Computed values

According to r2SCAN meta-GGA, Na<sub>24</sub>Er<sub>7</sub>BiBr<sub>48</sub> (P-1) has an ε<sub>elec</sub> from r2SCAN of 3.15.

According to r2SCAN meta-GGA, Cs2SiP2 (Ibam) has an ε<sub>elec</sub> from r2SCAN of 5.10.

According to r2SCAN meta-GGA, YMoN3 (C2/c) has an ε<sub>elec</sub> from r2SCAN of 7.18.

At the r2SCAN meta-GGA level, InAsSe (Pnma) shows an ε<sub>elec</sub> from r2SCAN of 9.49.

At the r2SCAN meta-GGA level, NaSb(PO<sub>4</sub>)<sub>2</sub> (R-3) shows an ε<sub>elec</sub> from r2SCAN of 2.86.

At the r2SCAN meta-GGA level, CdZn<sub>2</sub>Te<sub>3</sub> (Cc) shows an ε<sub>elec</sub> from r2SCAN of 7.76.

According to r2SCAN meta-GGA, CuAlSeS (Cc) has an ε<sub>elec</sub> from r2SCAN of 6.47.

At the r2SCAN meta-GGA level, HgCd<sub>2</sub>Te<sub>3</sub> (Cc) shows an ε<sub>elec</sub> from r2SCAN of 9.36.

At the r2SCAN meta-GGA level, CdAlBiTe (Pmn2<sub>1</sub>) shows an ε<sub>elec</sub> from r2SCAN of 11.04.

According to r2SCAN meta-GGA, Li<sub>2</sub>SnTeO<sub>6</sub> (Pnn2) has an ε<sub>elec</sub> from r2SCAN of 3.47.

According to r2SCAN meta-GGA, Mg<sub>3</sub>CdS<sub>4</sub> (P-43m) has an ε<sub>elec</sub> from r2SCAN of 4.13.

According to r2SCAN meta-GGA, AlB<sub>15</sub>Se<sub>16</sub> (Cm) has an ε<sub>elec</sub> from r2SCAN of 6.74.

According to r2SCAN meta-GGA, InCl3 (Cmcm) has an ε<sub>elec</sub> from r2SCAN of 3.23.

At the r2SCAN meta-GGA level, ilmenite sodium metabismuthate (R-3) shows an ε<sub>elec</sub> from r2SCAN of 4.01.

According to r2SCAN meta-GGA, LiTbS<sub>2</sub> (R-3m) has an ε<sub>elec</sub> from r2SCAN of 5.48.

At the r2SCAN meta-GGA level, Cu<sub>2</sub>BeSiTe<sub>4</sub> (I-42m) shows an ε<sub>elec</sub> from r2SCAN of 10.72.

Experiment gives HfO2 (phase not stated) an electronic permittivity of 4 (refractive index squared). At the r2SCAN meta-GGA level, hafnium(IV) oxide (Pbcn) shows an ε<sub>elec</sub> from r2SCAN of 4.38.

At the r2SCAN meta-GGA level, Mg<sub>2</sub>CdZnS<sub>4</sub> (I-42m) shows an ε<sub>elec</sub> from r2SCAN of 4.54.

Experimentally, C (diamond, Fd-3m) has an electronic permittivity of 5.5 (table mostly at 300 K). According to r2SCAN meta-GGA, rhombohedral C60 polymer (carbon) has an ε<sub>elec</sub> from r2SCAN of 5.86.

According to r2SCAN meta-GGA, enargite-type copper selenophosphate has an ε<sub>elec</sub> from r2SCAN of 12.52.

At the r2SCAN meta-GGA level, Ca<sub>3</sub>GaN<sub>3</sub> (P6<sub>3</sub>/m) shows an ε<sub>elec</sub> from r2SCAN of 5.83.

At the r2SCAN meta-GGA level, TlBiS2 (R-3m) shows an ε<sub>elec</sub> from r2SCAN of 12.96.

At the r2SCAN meta-GGA level, KAg<sub>2</sub>SbS<sub>4</sub> (I-42m) shows an ε<sub>elec</sub> from r2SCAN of 6.07.

According to r2SCAN meta-GGA, Cu<sub>3</sub>TaTeSe<sub>2</sub>S (Cm) has an ε<sub>elec</sub> from r2SCAN of 7.31.

At the r2SCAN meta-GGA level, Sm3ErO6 (R-3) shows an ε<sub>elec</sub> from r2SCAN of 3.87.

At the r2SCAN meta-GGA level, Ba3CaNb2O9 (P-3m1) shows an ε<sub>elec</sub> from r2SCAN of 4.41.

According to r2SCAN meta-GGA, 3R β-cuprous thiocyanate (R3m) has an ε<sub>elec</sub> from r2SCAN of 4.60.

At the r2SCAN meta-GGA level, SrAg<sub>2</sub>SiS<sub>4</sub> (I222) shows an ε<sub>elec</sub> from r2SCAN of 5.73.

According to r2SCAN meta-GGA, ZnBeTe<sub>2</sub> (P-4m2) has an ε<sub>elec</sub> from r2SCAN of 7.36.

According to r2SCAN meta-GGA, Zn3TeSe2 (Cc) has an ε<sub>elec</sub> from r2SCAN of 6.94.

According to r2SCAN meta-GGA, RbUO<sub>3</sub>Br (P2<sub>1</sub>/m) has an ε<sub>elec</sub> from r2SCAN of 3.60.

According to r2SCAN meta-GGA, CdGaAsS (R3m) has an ε<sub>elec</sub> from r2SCAN of 8.33.